{"compound": "Zn3SeS2", "space_group": "Cc", "system": "Li substitutional on Zn, site 4a: 0.02 0.24 0.5", "method": "HSE06 hybrid DFT", "ε(−/0) − E_v [eV]": 0.10, "E_c − ε(−/0) [eV]": 2.89}
{"compound": "Cd3BeS4", "space_group": "I-42m", "system": "interstitial S", "method": "r2SCAN with HSE06 band edges", "ε(+/2+) − E_v [eV]": 0.13, "E_c − ε(+/2+) [eV]": 2.58, "ε(0/+) − E_v [eV]": 0.65, "E_c − ε(0/+) [eV]": 2.06}